Computed values

crystal & case & method & mean S–Ga distance over 2 neighbors of the defect S atom in a 64-site cell with one k-point [Å] \\
\hline
CuAu-I ordered InGaAs$_2$ & nearest-neighbor V$_{As}$–S$_{As}$ pair, In and Ga in alternate (001) planes (the real alloy is mostly random), charge 0, C1 symmetry & HSE06 at r²SCAN's lattice & 2.421 \\